Task: estimate the r²SCAN result for Mn₃Pt (space group Pmmn).
Answer: per-atom electron population of the occupied Mn(3d) states 5.5, DOS-weighted average of E − E_F over occupied Mn 3d states -3.36 eV, per-atom electron population of the occupied Pt(5d) states 9.1 and DOS-weighted average of E − E_F over occupied Pt 5d states -3.89 eV

Task: estimate the r²SCAN result for ScTiPt6 (space group P4/mmm).
Answer: heat of formation -1.04 eV per atom